Computed values

Crystal, Space group, System, Method, Result
η-Hf3N2, -, neutral Va_N, r2SCAN, change in total supercell magnetisation on introducing a vacancy 0.00 Bohr magnetons
cubic LaY3O6, "Ia-3, #206", N_i, "the study of a defect (r2SCAN, against HSE06's band edges)", "energy of formation of the defect with the Fermi energy at the gap centre, in the growth limit that favours it 4.74 eV; energy to form the interstitial from its elemental reservoir at a mid-gap Fermi level 3.71 eV"
orthorhombic ZrSnO4, "Cmmm, #65", -, "the study of doping limits (r2SCAN, against HSE06's band edges)", "E_CBM − E_pin for n-type doping -0.54 eV; Fermi-level limit for hole doping, measured upward from the top of the valence band 0.88 eV; lower of the two doping limits, each measured into the gap from its band edge -0.54 eV"
tetragonal Tb2CoAl4Ge2, "I4/mmm, #139", -, r2SCAN, heat of formation -0.7 eV/atom
triclinic DyMoO4Br, "P-1, #2", -, HSE06, mean atomic volume 18 Å³/atom
hexagonal Sr3SbAs2, "P-62m, #189", -, r2SCAN+rVV10, heat of formation -1.2 eV/atom
monoclinic Ba3SeO6, "C2/m, #12", -, r2SCAN+rVV10, mean atomic volume 16 Å³/atom
monoclinic KTl3Se2, "C2/m, #12", -, HSE06, computed band gap 0.5 eV
orthorhombic BaPd3Au2, "Cmmm, #65", (221) surface plane, r2SCAN, specific surface energy 1.1 J m⁻²
orthorhombic Tl3VSe2S2, "Fmm2, #42", (101) surface plane, r2SCAN+rVV10, specific surface energy 0.3 J m⁻²
orthorhombic Ca3Ag3In8, "Immm, #71", (011) surface plane, r2SCAN, specific surface energy 0.7 J m⁻²
triclinic Mg8Zn3GeTe12, "P1, #1", -, r2SCAN+rVV10, total magnetic moment per atom 0.0 μB per atom
LaNiGa2, Cmmm, -, r2SCAN, bulk modulus K 91 GPa
2H-BaCoO3, "P63/mmc, #194", -, r2SCAN+rVV10, bulk modulus K 108 GPa
triclinic CoZn15Sn16Sb16As16, "P1, #1", -, r2SCAN+rVV10, shear modulus of elasticity 31 GPa; E 78 GPa
orthorhombic Zr2GeSi3, "C2221, #20", -, r2SCAN, mean formation energy of a set of vacancies 2.41 eV